First-principles data

| Formula | Space group | Theory | Average partial charge on yttrium by Bader partitioning [e] | Average partial charge on manganese by Bader partitioning [e] | Average partial charge on boron by Bader partitioning [e] |
|---|---|---|---|---|---|
| Y₂Mn₅B₄ | Fmmm | DFT-r2SCAN | 1.66 | 0.26 | -1.15 |